DFT results

Compound, Case, Theory, Remark, Result
non-crystalline In–Ga–Zn oxide with [In]:[Ga]:[Zn] = 10:1:1, nearest metal to an H on metal at an O vacancy holding two H (charge 0), LAK on r2SCAN geometries, "such values missed their lab check, which had only other elements; a learned potential made the glass; some sites include a lasting rearrangement of the glass", average magnitude of C_Q = e²qQ/h for ¹¹⁵In over 10 sites where the species is In 210 MHz; min abs(C_Q) for ¹¹⁵In over 10 sites where that atom is In 76 MHz; largest ¹¹⁵In NMR quadrupolar coupling magnitude C_Q among 10 sites where the atom in question is indium 389 MHz; 1σ width of the distribution of indium-115 quadrupolar coupling (C_Q) magnitudes over 10 In sites 97 MHz; mean magnitude of the nuclear quadrupole coupling constant C_Q of ¹¹⁵In over the 3 sites bonded to 4 O and 1 H 278 MHz; mean magnitude of the nuclear quadrupole coupling constant C_Q of ¹¹⁵In over the 5 sites bonded to 5 O and 1 H 182 MHz
amorphous InGaZnO4 (cooled at 3 K/ps), metal with a share of the trapped electrons at an O vacancy (charge 0), DFT (r2SCAN), "such values missed their lab check, which had only other elements; a learned potential made the glass; some sites may ionize in a larger cell; some sites include a lasting rearrangement of the glass", average magnitude of C_Q = e²qQ/h for ¹¹⁵In over 22 sites where the species is In 261 MHz; min abs(C_Q) for ¹¹⁵In over 22 sites where that atom is In 68 MHz; largest ¹¹⁵In NMR quadrupolar coupling magnitude C_Q among 22 sites where the atom in question is indium 471 MHz; 1σ width of the distribution of indium-115 quadrupolar coupling (C_Q) magnitudes over 22 In sites 106 MHz; 4-site mean of the magnitude of C_Q = eQV_zz/h for In-115 bound to 3 O 358 MHz; 9-site mean of the magnitude of C_Q = eQV_zz/h for In-115 bound to 4 O 264 MHz
amorphous In-Ga-Zn oxide (In:Ga:Zn = 4:1:1), nearest metal to an H on metal at an O vacancy holding two H (charge +2), DFT (r2SCAN), "such values missed their lab check, which had only other elements; a learned potential made the glass; some sites aren't minima in HSE06; some sites include a lasting rearrangement of the glass", average magnitude of C_Q = e²qQ/h for ¹¹⁵In over 6 sites where the species is In 179 MHz; min abs(C_Q) for ¹¹⁵In over 6 sites where that atom is In 102 MHz; largest ¹¹⁵In NMR quadrupolar coupling magnitude C_Q among 6 sites where the atom in question is indium 285 MHz; 1σ width of the distribution of indium-115 quadrupolar coupling (C_Q) magnitudes over 6 In sites 87 MHz; mean magnitude of the nuclear quadrupole coupling constant C_Q of ¹¹⁵In over the 3 sites bonded to 4 O and 1 H 252 MHz; mean magnitude of the nuclear quadrupole coupling constant C_Q of ¹¹⁵In over the 3 sites bonded to 5 O and 1 H 106 MHz
non-crystalline In–Ga–Zn oxide with [In]:[Ga]:[Zn] = 3:1:1, nearest metal to an H on metal at an O vacancy holding two H (charge +2), LAK on r2SCAN geometries, "such values missed their lab check, which had only other elements; a learned potential made the glass", average magnitude of C_Q = e²qQ/h for ¹¹⁵In over 4 sites where the species is In 180 MHz; min abs(C_Q) for ¹¹⁵In over 4 sites where that atom is In 82 MHz; largest ¹¹⁵In NMR quadrupolar coupling magnitude C_Q among 4 sites where the atom in question is indium 315 MHz; 1σ width of the distribution of indium-115 quadrupolar coupling (C_Q) magnitudes over 4 In sites 100 MHz
non-crystalline In–Ga–Zn oxide with [In]:[Ga]:[Zn] = 3:1:2, nearest metal to an H on metal at interstitial H (charge -1), HSE06 on r2SCAN geometries, "such values missed their lab check, which had only other elements; a learned potential made the glass; some sites include a lasting rearrangement of the glass; most sites probably have a lower form", average magnitude of C_Q = e²qQ/h for ¹¹⁵In over 10 sites where the species is In 344 MHz; min abs(C_Q) for ¹¹⁵In over 10 sites where that atom is In 185 MHz; largest ¹¹⁵In NMR quadrupolar coupling magnitude C_Q among 10 sites where the atom in question is indium 606 MHz; 1σ width of the distribution of indium-115 quadrupolar coupling (C_Q) magnitudes over 10 In sites 137 MHz; mean magnitude of the nuclear quadrupole coupling constant C_Q of ¹¹⁵In over the 4 sites bonded to 4 O and 1 H 340 MHz; mean magnitude of the nuclear quadrupole coupling constant C_Q of ¹¹⁵In over the 6 sites bonded to 5 O and 1 H 347 MHz
amorphous In-Ga oxide (In:Ga = 1:2), metal with a share of the trapped electrons at interstitial H (charge -1; with two electrons trapped on metals), LAK on r2SCAN geometries, "such values missed their lab check, which had only other elements; a learned potential made the glass; some sites may ionize in a larger cell; some sites aren't minima in HSE06; most sites include a lasting rearrangement of the glass; most sites are probably less stable than at charge +1", average magnitude of C_Q = e²qQ/h for ¹¹⁵In over 40 sites where the species is In 307 MHz; min abs(C_Q) for ¹¹⁵In over 40 sites where that atom is In 116 MHz; largest ¹¹⁵In NMR quadrupolar coupling magnitude C_Q among 40 sites where the atom in question is indium 489 MHz; 1σ width of the distribution of indium-115 quadrupolar coupling (C_Q) magnitudes over 40 In sites 90 MHz; 6-site mean of the magnitude of C_Q = eQV_zz/h for In-115 bound to 3 O 364 MHz; 22-site mean of the magnitude of C_Q = eQV_zz/h for In-115 bound to 4 O 313 MHz
amorphous In-Ga-Zn oxide (In:Ga:Zn = 2:3:1), metal with a share of the trapped electrons at interstitial H (charge -1; with two electrons trapped on metals), HSE06 on r2SCAN geometries, "such values missed their lab check, which had only other elements; a learned potential made the glass; some sites may ionize in a larger cell; some sites aren't minima in HSE06; some sites include a lasting rearrangement of the glass; most sites are probably less stable than at charge +1", 4-site mean of the magnitude of C_Q = eQV_zz/h for In-115 bound to 5 O 266 MHz